Within DFT (r2SCAN), intermetallic Sm3Cu4Sn4 [Immm, #71] is found to have a bulk modulus of 87 GPa.